Relaxed structures from a DFT study of W on Si's site at the C core of the basal 30° Shockley partial in SiC (P63mc)

They can include metastable forms and reference structures, such as a clean host or a free molecule. Learned potentials proposed many of the starting structures, and made any amorphous part.

The defect in the dipole's cell (C448Si447W, charge -2), relaxed in r2SCAN:
896
Lattice="19.1785 -20.1684 -0.681 18.2296 20.1684 0.7312 0 0 12.3107" pbc="T T T"
Si 20.819 -2.2 0.13
C 15.396 -0.335 0.073
W 11.759 0.319 0.089
C 17.265 -17.957 0.191
Si 20.832 -17.333 0.195
C 20.883 -15.441 0.25
C 20.9 -5.354 0.241
Si 19.107 -4.73 0.227
C 19.057 -2.836 0.155
C 24.435 -2.8 0.183
Si 15.484 -2.223 0.187
Si 26.21 -2.137 0.195
C 15.55 -15.435 0.287
Si 19.111 -14.811 0.261
C 19.14 -12.914 0.294
C 24.495 -12.919 0.316
Si 15.585 -12.29 0.327
Si 20.924 -12.29 0.293
C 15.593 -10.406 0.325
C 20.932 -10.397 0.303
Si 17.369 -9.774 0.303
Si 22.714 -9.762 0.323
C 17.363 -7.881 0.284
C 22.707 -7.86 0.316
Si 15.582 -7.262 0.299
Si 20.92 -7.244 0.283
C 15.564 -5.38 0.27
Si 13.78 -4.756 0.311
Si 24.475 -4.696 0.277
C 13.738 -2.87 0.271
C 13.805 -12.906 0.367
C 10.257 -10.392 0.429
C 26.286 -10.397 0.384
Si 12.037 -9.774 0.377
Si 28.07 -9.767 0.449
C 12.034 -7.894 0.358
Si 10.256 -7.277 0.417
Si 26.285 -7.211 0.391
C 10.253 -5.406 0.427
C 26.282 -5.298 0.357
C 28.067 -7.853 0.475
Si 8.477 -4.785 0.51
Si 29.896 -4.699 0.542
Si 10.239 -2.341 0.452
C 31.673 -5.35 0.595
C 8.472 -2.919 0.57
C 29.939 -2.801 0.602
C 10.188 -0.532 0.591
C 3.222 -2.842 0.668
Si 5.007 -2.214 0.655
Si 31.753 -2.191 0.689
C 5.082 -0.321 0.747
C 31.877 -0.298 0.836
Si 3.33 0.315 0.773
Si 8.597 0.278 0.761
Si 35.418 0.323 0.838
Si 30.142 0.345 0.91
C 3.42 2.205 0.872
Si 7.027 2.805 0.942
C 8.811 2.155 0.995
C 30.2 2.242 1.025
Si 33.737 2.844 0.962
C 7.073 4.703 0.998
Si 5.293 5.343 0.966
Si 7.107 7.865 1.042
Si 28.48 2.971 1.142
Si 10.69 5.291 1.116
Si 32.017 5.372 1.071
C 10.688 7.215 1.122
C 28.489 4.827 1.164
Si 26.71 5.42 1.241
C 26.708 7.297 1.233
Si 12.47 7.851 1.202
Si 28.488 7.905 1.174
C 12.464 9.756 1.212
Si 24.927 10.402 1.229
C 24.93 12.282 1.225
Si 12.472 12.923 1.246
C 24.999 2.253 1.314
Si 12.501 2.742 1.317
C 12.495 4.678 1.251
C 23.182 4.753 1.32
Si 16.072 5.344 1.318
Si 21.403 5.373 1.339
C 16.052 7.244 1.278
C 21.384 7.265 1.307
Si 17.826 7.874 1.3
Si 23.154 7.898 1.284
C 17.818 9.765 1.29
C 23.15 9.777 1.266
Si 14.247 10.389 1.258
Si 19.596 10.4 1.292
C 14.253 12.291 1.28
C 19.603 12.293 1.3
Si 17.828 12.916 1.308
Si 23.161 12.914 1.271
C 17.852 14.805 1.34
C 23.177 14.795 1.303
Si 16.081 15.438 1.338
Si 21.414 15.436 1.339
Si 25.075 0.353 1.435
C 14.34 2.177 1.404
C 19.708 2.215 1.422
Si 17.915 2.833 1.418
Si 23.224 2.865 1.369
C 17.865 4.725 1.351
C 16.13 17.333 1.4
Si 17.921 17.966 1.418
C 23.346 -0.297 1.523
Si 19.809 0.319 1.528
C 17.997 19.859 1.496
C 18.065 -0.324 1.566
Si 14.475 0.277 1.609
C 19.925 -17.958 1.719
Si 18.164 -17.329 1.739
C 16.398 -2.852 1.727
C 21.735 -2.823 1.692
Si 18.151 -2.212 1.681
Si 23.503 -2.181 1.687
C 18.212 -15.439 1.794
Si 16.445 -14.807 1.825
Si 21.787 -14.813 1.8
C 21.815 -12.912 1.831
Si 18.252 -12.292 1.837
C 18.26 -10.403 1.84
Si 20.039 -9.769 1.839
C 14.701 -7.891 1.848
C 20.033 -7.872 1.824
Si 18.249 -7.255 1.816
C 18.229 -5.368 1.778
C 23.584 -5.334 1.818
Si 16.442 -4.743 1.791
Si 21.784 -4.718 1.773
C 27.208 -2.72 1.815
Si 12.855 -2.274 1.843
C 12.765 -0.418 1.797
C 16.47 -12.914 1.857
Si 12.924 -12.277 1.916
Si 23.604 -12.292 1.853
C 12.928 -10.401 1.907
C 23.609 -10.393 1.869
Si 14.705 -9.777 1.868
Si 25.393 -9.758 1.914
C 25.388 -7.845 1.919
Si 12.92 -7.277 1.886
Si 23.598 -7.23 1.86
C 12.911 -5.403 1.873
Si 27.192 -4.654 1.902
Si 9.365 -9.773 1.976
C 9.363 -7.9 1.963
Si 7.59 -7.275 2.027
Si 28.966 -7.223 2.032
C 28.976 -5.317 2.049
Si 11.13 -4.789 1.965
C 11.105 -2.912 1.999
C 7.595 -5.406 2.056
Si 5.837 -4.747 2.113
Si 7.644 -2.246 2.145
Si 29.052 -2.159 2.143
Si 32.581 -4.722 2.158
C 5.863 -2.858 2.178
C 32.63 -2.825 2.227
Si 2.349 -2.205 2.218
Si 34.43 -2.2 2.266
C 7.715 -0.353 2.284
C 2.418 -0.312 2.293
Si 0.665 0.321 2.315
Si 5.974 0.298 2.315
Si 27.636 0.551 2.346
C 34.516 -0.306 2.365
Si 32.76 0.33 2.402
Si 4.331 2.828 2.433
C 29.273 -0.293 2.455
C 6.101 2.189 2.45
C 32.841 2.219 2.496
C 4.383 4.722 2.49
Si 9.771 2.73 2.614
Si 31.091 2.861 2.566
C 9.786 4.652 2.627
C 31.123 4.749 2.616
Si 7.996 5.312 2.559
C 8.005 7.227 2.585
C 27.619 2.369 2.705
Si 29.37 5.417 2.695
C 29.376 7.294 2.705
Si 9.792 7.848 2.651
C 9.786 9.758 2.677
Si 11.568 10.392 2.742
Si 25.852 2.918 2.824
C 25.826 4.791 2.798
Si 13.39 5.323 2.786
Si 24.054 5.397 2.843
C 13.375 7.231 2.755
C 18.722 7.255 2.846
C 24.043 7.282 2.82
Si 15.152 7.863 2.805
Si 20.493 7.885 2.844
Si 25.818 7.904 2.778
C 15.144 9.759 2.803
C 20.486 9.771 2.829
C 25.815 9.777 2.76
Si 16.925 10.394 2.826
Si 22.263 10.405 2.81
C 11.569 12.302 2.77
C 16.932 12.291 2.841
C 22.268 12.292 2.813
Si 15.153 12.915 2.829
Si 20.497 12.917 2.84
C 11.593 2.117 2.873
C 22.359 2.23 2.927
Si 15.234 2.817 2.933
Si 20.578 2.847 2.947
C 15.19 4.711 2.858
C 20.528 4.736 2.889
Si 18.744 5.359 2.883
C 15.178 14.807 2.861
C 20.517 14.803 2.872
Si 18.75 15.438 2.888
C 18.793 17.331 2.946
C 26.056 -0.247 2.989
Si 22.45 0.335 3.042
C 17.042 2.203 2.967
C 15.439 -0.345 3.138
C 20.707 -0.312 3.087
Si 17.166 0.306 3.088
C 19.058 -2.837 3.234
Si 20.818 -2.2 3.209
C 17.264 -17.956 3.268
Si 20.827 -17.331 3.273
C 20.881 -15.439 3.328
Si 19.109 -14.81 3.339
C 15.576 -5.39 3.348
C 20.9 -5.355 3.319
Si 19.108 -4.731 3.306
C 24.451 -2.787 3.26
Si 15.505 -2.232 3.262
Si 26.238 -2.117 3.279
Si 11.804 0.22 3.295
C 15.55 -15.435 3.364
C 13.806 -12.907 3.444
C 19.139 -12.913 3.372
C 24.497 -12.921 3.393
Si 15.586 -12.292 3.404
Si 20.924 -12.29 3.371
C 15.594 -10.409 3.401
C 20.932 -10.397 3.381
Si 17.371 -9.776 3.38
Si 22.714 -9.763 3.402
C 12.035 -7.903 3.436
C 17.368 -7.886 3.361
C 22.707 -7.861 3.395
Si 15.588 -7.27 3.377
Si 20.92 -7.245 3.361
C 26.284 -5.298 3.433
Si 13.795 -4.779 3.394
Si 24.481 -4.689 3.354
C 13.772 -2.903 3.355
C 10.256 -10.394 3.507
C 26.287 -10.4 3.461
Si 12.037 -9.78 3.454
Si 28.07 -9.768 3.526
Si 10.252 -7.296 3.493
Si 26.286 -7.211 3.467
C 10.247 -5.436 3.504
C 28.067 -7.854 3.552
Si 8.479 -4.79 3.592
Si 29.894 -4.7 3.624
Si 10.239 -2.33 3.607
C 31.672 -5.35 3.674
C 8.475 -2.919 3.659
C 3.212 -2.844 3.744
C 29.935 -2.803 3.692
Si 4.991 -2.216 3.733
Si 31.748 -2.187 3.774
C 5.046 -0.323 3.821
Si 3.308 0.316 3.848
C 31.858 -0.294 3.933
Si 8.58 0.257 3.876
Si 35.418 0.323 3.914
Si 30.102 0.353 4.005
C 3.413 2.207 3.951
Si 7.027 2.801 4.025
Si 33.736 2.845 4.038
Si 5.295 5.342 4.044
C 8.804 2.138 4.085
C 30.203 2.24 4.11
C 7.076 4.698 4.076
Si 32.017 5.372 4.148
Si 7.11 7.86 4.119
C 10.218 -0.518 4.158
Si 28.474 2.928 4.229
C 28.484 4.802 4.245
Si 10.696 5.291 4.192
C 10.691 7.213 4.199
C 12.502 4.684 4.316
Si 26.711 5.414 4.319
C 26.708 7.293 4.31
Si 12.472 7.851 4.277
Si 28.487 7.905 4.252
C 12.464 9.755 4.289
C 23.149 9.776 4.344
Si 14.248 10.389 4.335
Si 24.927 10.401 4.307
C 24.929 12.28 4.305
Si 12.472 12.923 4.323
Si 23.159 12.912 4.349
C 24.999 2.262 4.388
Si 12.529 2.783 4.4
Si 23.225 2.866 4.444
C 17.866 4.725 4.429
C 23.182 4.754 4.397
Si 16.074 5.345 4.394
Si 21.403 5.373 4.416
C 16.053 7.245 4.355
C 21.384 7.265 4.385
Si 17.827 7.874 4.378
Si 23.153 7.897 4.361
C 17.818 9.765 4.368
Si 19.597 10.399 4.369
C 14.253 12.291 4.357
C 19.603 12.292 4.378
Si 17.828 12.916 4.385
C 17.852 14.804 4.417
C 23.172 14.792 4.381
Si 16.081 15.438 4.416
Si 21.41 15.434 4.417
Si 25.115 0.37 4.496
C 14.359 2.185 4.478
C 19.71 2.215 4.501
Si 17.918 2.834 4.495
C 16.13 17.333 4.477
Si 17.92 17.966 4.495
C 18.067 -0.323 4.649
C 23.367 -0.288 4.584
Si 19.81 0.319 4.61
C 17.995 19.86 4.573
Si 14.544 0.287 4.652
C 19.922 -17.958 4.798
Si 18.161 -17.328 4.817
C 16.405 -2.853 4.809
C 21.738 -2.82 4.767
Si 18.156 -2.212 4.761
Si 23.508 -2.173 4.759
C 12.86 -0.383 4.758
C 18.21 -15.439 4.872
Si 16.444 -14.807 4.904
Si 21.786 -14.811 4.877
C 16.47 -12.914 4.936
C 21.815 -12.912 4.909
Si 18.251 -12.292 4.915
Si 23.605 -12.295 4.931
C 18.26 -10.404 4.919
C 23.609 -10.394 4.947
Si 14.709 -9.782 4.946
Si 20.039 -9.769 4.917
C 14.709 -7.902 4.925
C 20.033 -7.873 4.902
Si 18.25 -7.256 4.894
Si 23.599 -7.23 4.936
C 12.932 -5.436 4.949
C 18.232 -5.369 4.857
C 23.585 -5.334 4.892
Si 16.446 -4.744 4.87
Si 21.787 -4.717 4.85
C 27.199 -2.73 4.896
Si 12.884 -2.274 4.887
Si 12.925 -12.278 4.993
C 12.929 -10.403 4.986
Si 25.394 -9.759 4.99
C 9.362 -7.902 5.045
C 25.389 -7.845 4.996
Si 12.931 -7.296 4.964
Si 11.158 -4.846 5.024
Si 27.19 -4.657 4.981
C 11.174 -3.019 5.029
Si 9.364 -9.775 5.056
Si 7.589 -7.276 5.106
Si 28.965 -7.225 5.109
C 7.591 -5.405 5.134
C 28.974 -5.321 5.128
Si 5.831 -4.751 5.19
Si 32.583 -4.723 5.235
Si 7.609 -2.244 5.218
Si 29.023 -2.147 5.222
C 5.842 -2.867 5.252
C 32.636 -2.828 5.303
Si 2.346 -2.206 5.298
Si 34.433 -2.2 5.343
C 7.614 -0.357 5.334
C 2.41 -0.312 5.375
C 34.524 -0.307 5.441
Si 0.66 0.321 5.395
Si 5.924 0.302 5.386
C 29.161 -0.263 5.516
Si 32.773 0.332 5.471
C 6.091 2.189 5.527
Si 4.327 2.832 5.511
C 32.845 2.22 5.573
Si 31.095 2.863 5.641
C 4.382 4.723 5.566
Si 8.002 5.307 5.636
Si 9.796 2.728 5.683
C 9.795 4.651 5.7
C 31.124 4.75 5.693
C 8.008 7.224 5.662
Si 9.793 7.848 5.728
C 27.59 2.372 5.778
Si 29.371 5.419 5.764
C 13.375 7.232 5.83
C 29.377 7.294 5.78
C 9.786 9.758 5.754
C 25.814 9.776 5.838
Si 11.569 10.393 5.819
C 11.569 12.302 5.847
C 10.251 -0.524 5.917
C 11.642 2.148 5.934
Si 25.837 2.929 5.899
C 15.192 4.713 5.935
C 25.82 4.797 5.877
Si 13.393 5.326 5.863
Si 24.05 5.4 5.921
C 18.722 7.255 5.923
C 24.041 7.284 5.898
Si 15.153 7.864 5.882
Si 20.493 7.884 5.922
Si 25.817 7.903 5.855
C 15.144 9.759 5.88
C 20.486 9.77 5.907
Si 16.925 10.394 5.904
Si 22.263 10.404 5.888
C 16.932 12.291 5.919
C 22.268 12.291 5.892
Si 15.153 12.915 5.906
Si 20.496 12.917 5.918
C 15.179 14.806 5.939
C 25.949 -0.285 6.045
C 17.045 2.205 6.045
C 22.363 2.23 6.005
Si 15.24 2.82 6.012
Si 20.58 2.847 6.025
C 20.529 4.736 5.967
Si 18.745 5.359 5.961
C 20.516 14.802 5.951
Si 18.749 15.437 5.967
C 18.79 17.33 6.025
Si 22.462 0.336 6.112
Si 27.59 0.555 6.142
C 15.432 -0.336 6.22
C 20.717 -0.311 6.163
Si 11.884 0.253 6.192
Si 17.165 0.308 6.172
C 17.264 -17.957 6.348
C 19.062 -2.836 6.313
C 24.434 -2.8 6.339
Si 15.507 -2.225 6.34
Si 20.823 -2.199 6.287
Si 20.826 -17.331 6.35
C 15.549 -15.435 6.443
C 20.88 -15.439 6.405
Si 19.109 -14.81 6.417
C 19.139 -12.913 6.449
Si 20.924 -12.29 6.449
C 17.367 -7.884 6.44
Si 20.92 -7.245 6.439
C 15.574 -5.385 6.426
C 20.902 -5.354 6.397
Si 19.11 -4.73 6.384
Si 24.475 -4.696 6.432
C 13.768 -2.881 6.425
Si 26.21 -2.136 6.351
C 13.805 -12.907 6.523
C 24.5 -12.925 6.471
Si 15.585 -12.292 6.483
C 15.594 -10.409 6.482
C 20.932 -10.397 6.459
C 26.287 -10.401 6.538
Si 12.037 -9.78 6.534
Si 17.371 -9.775 6.459
Si 22.714 -9.763 6.479
C 12.034 -7.903 6.514
C 22.708 -7.86 6.472
Si 15.587 -7.267 6.454
Si 26.285 -7.211 6.545
C 26.282 -5.298 6.512
Si 13.792 -4.767 6.466
Si 10.267 -2.324 6.511
C 10.256 -10.395 6.586
Si 28.07 -9.768 6.603
C 28.067 -7.853 6.63
Si 10.253 -7.292 6.574
C 10.251 -5.431 6.577
Si 8.485 -4.779 6.661
Si 29.896 -4.699 6.697
C 8.491 -2.904 6.708
C 31.673 -5.35 6.751
C 3.211 -2.845 6.823
C 29.939 -2.801 6.758
Si 4.99 -2.216 6.812
Si 31.753 -2.191 6.845
Si 8.676 0.227 6.81
C 5.035 -0.324 6.903
Si 3.304 0.317 6.931
C 31.878 -0.298 6.992
Si 35.416 0.323 6.995
C 3.41 2.207 7.028
Si 30.142 0.345 7.066
C 8.844 2.112 7.145
Si 7.046 2.78 7.094
Si 33.736 2.845 7.118
Si 5.301 5.335 7.12
C 30.2 2.242 7.181
C 7.087 4.686 7.151
Si 32.016 5.372 7.227
Si 7.111 7.859 7.196
Si 28.48 2.971 7.297
C 28.489 4.826 7.319
Si 10.696 5.296 7.271
C 10.69 7.216 7.276
Si 28.487 7.903 7.33
C 12.503 4.695 7.393
Si 26.709 5.42 7.396
C 16.053 7.246 7.433
C 26.707 7.296 7.389
Si 12.472 7.854 7.353
Si 23.153 7.898 7.44
C 12.464 9.757 7.366
C 17.818 9.765 7.445
C 23.149 9.776 7.422
Si 14.248 10.39 7.413
Si 19.597 10.4 7.447
Si 24.927 10.401 7.386
C 14.253 12.292 7.435
C 24.929 12.28 7.383
Si 12.472 12.923 7.401
Si 23.159 12.912 7.428
C 24.999 2.253 7.47
Si 12.535 2.795 7.476
Si 23.224 2.865 7.525
C 17.866 4.726 7.507
C 23.182 4.753 7.476
Si 16.075 5.347 7.474
Si 21.403 5.372 7.495
C 21.384 7.265 7.463
Si 17.827 7.875 7.455
C 19.603 12.292 7.456
Si 17.828 12.916 7.464
C 17.852 14.805 7.496
C 23.172 14.791 7.46
Si 16.081 15.438 7.494
Si 21.41 15.433 7.495
Si 25.076 0.353 7.591
C 14.357 2.191 7.555
C 19.71 2.216 7.578
Si 17.918 2.835 7.574
C 16.129 17.333 7.556
Si 17.92 17.965 7.575
C 18.07 -0.322 7.726
C 23.347 -0.297 7.68
Si 14.491 0.293 7.719
Si 19.812 0.32 7.687
C 17.994 19.859 7.655
C 21.735 -2.823 7.849
Si 18.155 -2.211 7.839
Si 23.504 -2.181 7.843
C 12.752 -0.355 7.78
C 19.924 -17.958 7.876
Si 18.163 -17.328 7.895
C 18.23 -5.367 7.935
Si 16.444 -4.741 7.947
Si 21.785 -4.718 7.93
C 16.402 -2.85 7.886
Si 12.848 -2.241 7.945
C 18.211 -15.439 7.95
Si 16.445 -14.807 7.981
Si 21.788 -14.813 7.953
C 16.47 -12.914 8.014
C 21.816 -12.913 7.986
Si 18.252 -12.292 7.993
Si 23.605 -12.294 8.007
C 18.26 -10.403 7.997
C 23.609 -10.394 8.024
Si 14.705 -9.776 8.024
Si 20.039 -9.769 7.994
C 14.701 -7.891 8.002
C 20.033 -7.872 7.98
Si 12.92 -7.276 8.039
Si 18.249 -7.254 7.972
Si 23.599 -7.23 8.015
C 12.912 -5.404 8.021
C 23.584 -5.334 7.974
C 27.208 -2.72 7.97
Si 12.924 -12.277 8.073
C 12.928 -10.401 8.065
Si 9.365 -9.772 8.134
Si 25.393 -9.758 8.067
C 9.363 -7.898 8.123
C 25.388 -7.845 8.073
Si 11.136 -4.777 8.088
Si 27.192 -4.654 8.058
C 11.117 -2.902 8.073
Si 7.591 -7.269 8.182
Si 28.966 -7.223 8.187
C 7.598 -5.398 8.207
C 28.976 -5.317 8.205
Si 5.839 -4.744 8.265
Si 32.581 -4.722 8.314
C 5.864 -2.859 8.322
Si 7.648 -2.235 8.284
Si 29.052 -2.159 8.298
C 32.63 -2.825 8.383
Si 2.349 -2.205 8.377
Si 34.43 -2.2 8.422
C 7.712 -0.353 8.357
Si 5.98 0.294 8.432
C 2.415 -0.312 8.458
C 34.516 -0.306 8.522
Si 0.664 0.321 8.476
Si 27.636 0.551 8.502
C 29.273 -0.293 8.61
Si 32.76 0.33 8.558
C 6.102 2.185 8.595
Si 4.335 2.826 8.583
C 4.385 4.72 8.642
C 32.841 2.219 8.652
Si 31.091 2.861 8.722
Si 8 5.308 8.713
C 8.006 7.226 8.74
Si 9.792 2.721 8.758
C 9.791 4.653 8.774
C 31.123 4.749 8.772
Si 9.791 7.851 8.805
C 9.786 9.76 8.831
C 27.619 2.369 8.861
Si 13.393 5.34 8.938
Si 29.37 5.417 8.851
C 13.376 7.241 8.906
C 29.376 7.293 8.861
Si 25.818 7.904 8.934
C 25.815 9.777 8.916
Si 11.569 10.393 8.897
C 11.569 12.302 8.925
C 11.635 2.167 8.999
Si 25.852 2.918 8.98
C 15.19 4.715 9.013
C 20.527 4.736 9.045
C 25.826 4.791 8.953
Si 18.743 5.36 9.04
Si 24.054 5.397 8.999
C 18.721 7.255 9.002
C 24.043 7.282 8.976
Si 15.154 7.867 8.96
Si 20.493 7.885 9
C 15.145 9.761 8.958
C 20.486 9.771 8.985
Si 16.925 10.395 8.982
Si 22.263 10.405 8.966
C 16.932 12.292 8.997
C 22.268 12.292 8.97
Si 15.153 12.915 8.984
Si 20.496 12.917 8.997
C 15.178 14.807 9.017
C 20.517 14.802 9.029
Si 18.75 15.437 9.045
C 26.056 -0.247 9.145
C 17.041 2.206 9.123
C 22.358 2.23 9.083
Si 15.235 2.821 9.092
Si 20.577 2.847 9.104
C 18.793 17.33 9.104
C 20.705 -0.312 9.245
Si 17.154 0.309 9.239
Si 22.449 0.335 9.2
C 15.415 -0.334 9.276
Si 11.799 0.269 9.276
C 17.265 -17.957 9.425
Si 20.832 -17.333 9.427
C 19.056 -2.835 9.393
C 24.451 -2.787 9.416
Si 15.49 -2.223 9.411
Si 20.817 -2.199 9.367
Si 26.238 -2.117 9.435
C 15.55 -15.435 9.52
C 20.883 -15.441 9.482
Si 19.111 -14.811 9.494
C 19.14 -12.914 9.527
C 24.496 -12.92 9.548
Si 20.925 -12.29 9.526
C 20.932 -10.397 9.536
Si 17.37 -9.773 9.536
C 17.364 -7.882 9.517
C 22.707 -7.861 9.55
Si 15.583 -7.262 9.531
Si 20.919 -7.245 9.517
C 15.567 -5.38 9.501
C 20.899 -5.354 9.476
Si 13.783 -4.759 9.537
Si 19.107 -4.73 9.463
Si 24.481 -4.689 9.509
C 13.746 -2.875 9.486
C 10.229 -0.465 9.536
C 13.806 -12.906 9.6
Si 15.585 -12.29 9.56
C 15.593 -10.406 9.559
C 26.286 -10.397 9.614
Si 12.037 -9.773 9.61
Si 22.714 -9.763 9.556
C 12.034 -7.894 9.591
Si 10.255 -7.274 9.646
Si 26.286 -7.211 9.622
C 10.254 -5.406 9.648
C 26.284 -5.298 9.588
Si 10.243 -2.248 9.64
C 10.257 -10.391 9.663
Si 28.07 -9.767 9.681
C 28.067 -7.853 9.707
Si 8.485 -4.767 9.74
C 31.672 -5.35 9.829
Si 29.894 -4.7 9.78
C 8.486 -2.899 9.795
C 29.935 -2.803 9.848
C 3.222 -2.842 9.899
Si 5.008 -2.214 9.884
Si 31.748 -2.187 9.929
Si 8.663 0.256 9.933
C 5.083 -0.322 9.97
Si 3.331 0.314 10.003
C 31.857 -0.294 10.089
Si 35.42 0.323 10.072
C 3.421 2.205 10.104
Si 30.102 0.353 10.161
C 8.806 2.147 10.218
Si 7.032 2.797 10.165
Si 33.737 2.845 10.194
C 7.075 4.7 10.228
Si 5.295 5.342 10.196
C 30.203 2.24 10.265
Si 10.687 5.304 10.346
Si 32.018 5.372 10.304
Si 7.107 7.865 10.272
Si 28.474 2.928 10.384
C 28.484 4.802 10.401
C 10.687 7.222 10.353
Si 12.471 7.852 10.434
Si 28.487 7.907 10.408
C 12.464 9.756 10.445
C 24.998 2.262 10.544
Si 12.519 2.834 10.525
C 12.5 4.719 10.464
Si 26.712 5.415 10.474
C 16.051 7.245 10.512
C 21.384 7.265 10.54
C 26.709 7.294 10.466
Si 17.825 7.874 10.534
Si 23.154 7.898 10.517
C 17.818 9.765 10.523
C 23.15 9.777 10.499
Si 14.248 10.389 10.492
Si 19.596 10.4 10.525
Si 24.927 10.403 10.462
C 14.253 12.291 10.513
C 19.603 12.293 10.534
C 24.93 12.283 10.459
Si 12.472 12.923 10.479
Si 17.828 12.916 10.542
Si 23.161 12.915 10.505
C 23.177 14.795 10.536
C 14.344 2.194 10.635
Si 23.224 2.867 10.6
C 17.863 4.725 10.586
C 23.182 4.754 10.553
Si 16.07 5.345 10.553
Si 21.403 5.373 10.572
C 17.852 14.805 10.574
Si 16.082 15.438 10.572
Si 21.414 15.436 10.572
C 16.131 17.333 10.633
C 23.366 -0.289 10.74
Si 25.114 0.37 10.652
C 19.706 2.215 10.657
Si 17.913 2.833 10.654
Si 17.922 17.965 10.652
C 17.997 19.859 10.732
C 12.82 -0.389 10.817
C 18.049 -0.322 10.805
Si 14.517 0.291 10.8
Si 19.799 0.319 10.766
C 21.738 -2.82 10.923
Si 18.144 -2.21 10.917
Si 23.508 -2.173 10.915
C 19.928 -17.959 10.953
Si 18.165 -17.33 10.972
C 18.212 -15.44 11.028
Si 21.788 -14.813 11.032
Si 18.247 -7.253 11.049
C 18.225 -5.366 11.013
C 23.585 -5.334 11.048
Si 16.437 -4.739 11.025
Si 21.786 -4.716 11.006
C 16.387 -2.846 10.963
Si 12.848 -2.257 11.028
Si 16.445 -14.807 11.059
C 16.47 -12.914 11.091
C 21.815 -12.912 11.064
Si 12.925 -12.275 11.149
Si 18.252 -12.292 11.07
Si 23.604 -12.293 11.085
C 12.928 -10.399 11.141
C 18.26 -10.403 11.074
C 23.609 -10.393 11.102
Si 14.705 -9.775 11.101
Si 20.039 -9.768 11.072
Si 25.393 -9.758 11.145
C 14.701 -7.889 11.08
C 20.031 -7.872 11.057
Si 12.921 -7.272 11.117
Si 23.599 -7.23 11.091
C 12.913 -5.4 11.099
Si 27.19 -4.657 11.136
C 27.199 -2.731 11.051
Si 9.367 -9.767 11.21
C 9.367 -7.89 11.198
C 25.389 -7.844 11.151
Si 11.135 -4.78 11.173
C 11.114 -2.918 11.179
Si 7.592 -7.27 11.258
Si 28.965 -7.225 11.265
C 7.597 -5.4 11.283
C 28.974 -5.321 11.283
Si 5.84 -4.743 11.343
Si 32.583 -4.723 11.391
C 5.865 -2.856 11.405
Si 7.647 -2.234 11.366
Si 29.023 -2.147 11.377
C 32.636 -2.828 11.458
Si 2.356 -2.205 11.452
Si 34.433 -2.2 11.498
C 2.429 -0.312 11.531
C 7.721 -0.345 11.478
Si 5.989 0.299 11.528
C 34.524 -0.307 11.596
Si 0.671 0.32 11.551
Si 32.772 0.332 11.626
C 29.16 -0.263 11.671
C 6.104 2.191 11.677
C 32.845 2.22 11.729
Si 4.336 2.828 11.663
C 4.384 4.722 11.721
Si 9.735 2.779 11.806
Si 31.095 2.863 11.796
C 31.125 4.751 11.848
Si 7.985 5.329 11.791
C 7.998 7.239 11.817
C 27.59 2.373 11.933
C 9.764 4.689 11.853
Si 29.371 5.42 11.92
C 29.377 7.295 11.935
Si 9.789 7.85 11.885
C 9.786 9.759 11.91
C 11.556 2.31 12.03
C 25.821 4.798 12.033
Si 13.385 5.323 12.029
C 13.373 7.231 11.99
Si 15.15 7.863 12.039
Si 25.818 7.906 12.01
C 15.143 9.759 12.036
C 25.817 9.78 11.993
Si 11.568 10.392 11.976
Si 22.263 10.405 12.043
C 11.569 12.301 12.003
C 22.269 12.293 12.047
Si 25.837 2.929 12.054
C 15.186 4.71 12.094
C 20.528 4.736 12.122
Si 18.744 5.359 12.117
Si 24.051 5.401 12.076
C 18.721 7.255 12.079
C 24.042 7.285 12.053
Si 20.493 7.885 12.077
C 20.487 9.771 12.062
Si 16.924 10.393 12.06
C 16.932 12.29 12.075
Si 15.153 12.915 12.062
Si 20.497 12.918 12.073
C 15.179 14.806 12.094
C 20.519 14.804 12.106
Si 18.752 15.438 12.122
C 25.949 -0.285 12.2
C 17.035 2.204 12.202
C 22.362 2.23 12.16
Si 15.226 2.816 12.173
Si 20.578 2.847 12.18
C 18.797 17.332 12.18
C 20.713 -0.312 12.317
Si 17.142 0.308 12.331
Si 22.46 0.336 12.266
Si 27.59 0.555 12.297
